DFT results

Crystal  Space group  Case  Functional  Remark  Total magnetic moment per cell [μB]  Largest atomic spin magnetic moment [μB]
trigonal UV<sub>2</sub>O<sub>6</sub>  P-31m  niobium-on-vanadium substitution, x_Nb = 16.7%  HSE  -  12  1.418
trigonal CaMn<sub>2</sub>As<sub>2</sub>  P-3m1  bismuth-on-arsenic substitution, 1 out of 12  AM05  -  0.037  3.812
tetragonal MgBeSi<sub>2</sub>P<sub>4</sub>  I-4  antimony-on-silicon substitution (site 2 of 2), 1 out of 10  LDA  doubtful  0.370  0.031
Li4NbFe3O12  P2  neutral Fe vacancy (site 3 of 3), 40-atom cell  LDA+U  not the ground state  10  2.827
Bi<sub>2</sub>Sb<sub>2</sub>S<sub>3</sub>Te<sub>3</sub>  -  zirconium-on-bismuth substitution in a sheet, 1 out of 4  HSE  doubtful  0.000  0.000
tetragonal NaLi<sub>2</sub>CrO<sub>4</sub>  I-42m  neutral vacancy on the chromium sublattice, calculated in a cell of 32 atoms  mTASK  doubtful: the moment doesn't fit the electron count, so bands are partly filled on this k-mesh  5.284  0.992
monoclinic Y<sub>3</sub>Sc<sub>4</sub>InN<sub>8</sub>  Cm  neutral vacancy on the scandium sublattice (site 1 of 4), calculated in a cell of 32 atoms  r2SCAN+D3(BJ)  doubtful: the moment doesn't fit the electron count, so bands are partly filled on this k-mesh  1.431  0.338
monoclinic MgCdZnS<sub>3</sub>  Cm  gallium-on-cadmium substitution, x_Ga = 16.7%  HSE  doubtful  0.500  0.156
tetragonal Ga<sub>2</sub>S<sub>2</sub>Te  I4<sub>1</sub>md  iron-on-gallium substitution, 1 out of 16  LDA  -  5  3.645
cubic Cd<sub>4</sub>Al<sub>6</sub>O<sub>12</sub>S  I-43m  neutral vacancy on the aluminum sublattice, calculated in a cell of 46 atoms  MS0  -  3.001  0.565
monoclinic RbGeFBr<sub>2</sub>  P2<sub>1</sub>/m  bismuth-on-germanium substitution, 1 out of 6  N12  -  1  0.397
Mg2Cd3Te5  Cm  Mn substituting for Cd (site 1 of 3), 1 in 9  WC  -  4.998  4.195
rhombohedral MnV<sub>2</sub>ZrO<sub>6</sub>  R3  neutral manganese-on-zirconium antisite defect, calculated in a cell of 40 atoms  r²SCAN  -  1  4.288
trigonal CdZn<sub>5</sub>SeTe<sub>5</sub>  P3m1  neutral copper interstitial, calculated in a cell of 36 atoms  SCAN+rVV10  doubtful: the moment doesn't fit the electron count, so bands are partly filled on this k-mesh  0.750  0.080
LiZnCl3  C2/m  neutral Zn vacancy, 30-atom cell  r2SCAN+D4  -  2  0.861
trigonal Na<sub>2</sub>TiF<sub>6</sub>  P-31m  neutral sodium self-interstitial, calculated in a cell of 27 atoms  GGA-PBEsol  -  1  0.259